tetragonal Br₅ClRb₂Zr (I4mm, No. 107), S_Cl, 1 in 4 / r2SCAN meta-GGA / lattice constant a: 7.610 Å / lattice constant c: 10.56 Å / mean distance from the doped site to its nearest neighbour: 2.447 Å / change in volume per atom: 0.068 %
LaSbP2 (Cm) / r2SCAN meta-GGA / lattice constant a: 11.37 Å / lattice constant b: 4.005 Å / lattice constant c: 4.355 Å / density: 5.405 g/cm³ / mean distance to the nearest neighbour: 2.649 Å / β of the conventional cell: 91.52 °
rhombohedral As₂GeTe₄ (R3̄m, No. 166), Bi_As, 12.5% Bi / r2SCAN+rVV10 / lattice constant a: 4.117 Å / lattice constant c: 40.66 Å / mean distance from the doped site to its 6 nearest neighbours: 3.080 Å / change in volume per atom: 2.511 %
tetragonal Ti-Ru-Ga compound Ti₄Ru₅Ga (P4/mmm, No. 123), Al_Ga, 1 in 4 / r2SCAN meta-GGA / lattice constant a: 3.063 Å / lattice constant c: 15.16 Å / mean distance from the doped site to its 14 nearest neighbours: 2.799 Å / change in volume per atom: -0.058 %
δ-Al₃Ni₂ (P3̄m1, No. 164), Si_Ni, 1 in 18 / r2SCAN meta-GGA / lattice constant a: 4.026 Å / lattice constant c: 4.861 Å / mean distance from the doped site to its 11 nearest neighbours: 2.597 Å / change in volume per atom: 0.915 %
In7P2As2Sb3 (I-4m2) / r2SCAN meta-GGA / lattice constant a: 4.415 Å / lattice constant c: 43.71 Å
tetragonal Zr-Co-Ni compound ZrCo₂Ni₄ (I4/mmm, No. 139) / DFT (PBEsol) / lattice constant a: 5.990 Å / lattice constant c: 4.608 Å / density: 8.916 g/cm³ / mean distance to the nearest neighbour: 2.366 Å / shortest distance between two atoms: 2.304 Å
monoclinic Y-Zn-Al compound Y₃Zn₂Al₇ (C2/m, No. 12), Zr_Y (16-fold site), 1 in 9 / r2SCAN meta-GGA / lattice constant a: 9.523 Å / lattice constant b: 5.497 Å / lattice constant c: 9.118 Å / mean distance from the doped site to its 16 nearest neighbours: 3.231 Å / change in volume per atom: -1.180 %
C38-type AlGeMn, Co_Al, 12.5% Co / r2SCAN meta-GGA / lattice constant a: 3.830 Å / lattice constant c: 5.984 Å / mean distance from the doped site to its 9 nearest neighbours: 2.589 Å / change in volume per atom: -1.526 %
hexagonal Ru-Ir compound RuIr₃ (P6₃/mmc, No. 194), Pd_Ir, 1 in 18 / DFT (PBEsol) / lattice constant a: 5.429 Å / lattice constant c: 4.358 Å / mean distance from the doped site to its 12 nearest neighbours: 2.716 Å / change in volume per atom: 0.116 %
chalcopyrite CdP₂Si, Zn_Cd, 10% Zn / HSE06 hybrid DFT / lattice constant a: 5.661 Å / lattice constant c: 10.50 Å / mean distance from the doped site to its 4 nearest neighbours: 2.435 Å / change in volume per atom: -1.026 %
cubic titanium nickel germanide (Ti₄Ni₇Ge₆) (Im3̄m, No. 229) / r2SCAN meta-GGA / lattice constant a: 7.663 Å